Ni<sub>2</sub>ZrTiO<sub>6</sub> (R3, no. 146); rigid-ion Morse (force field); transverse speed of sound in a polycrystal 3.733 km/s; elastic Debye temperature 557.7 K
La<sub>3</sub>YTe<sub>4</sub>F<sub>4</sub> (P2/m, no. 10); PBEsol; transverse speed of sound in a polycrystal 1.496 km/s; elastic Debye temperature 168.9 K
AlB<sub>3</sub>PAs<sub>3</sub> (Pm, no. 6); PBEsol; transverse speed of sound in a polycrystal 4.337 km/s; elastic Debye temperature 577.1 K
Mg2GaSi (Amm2); PBEsol; transverse speed of sound in a polycrystal 3.027 km/s; elastic Debye temperature 376.4 K